Simulation summary

When the (201) surface of Mg2MnPd5 in Pbam is calculated with r²SCAN (remark: on (201), S next to Mn and Pd, H to Pd, at a higher saddle than the lowest, with the bond at 1.62 Å), the DFT-r2SCAN transition-state energy for bond cleavage in H2S is -0.327 eV.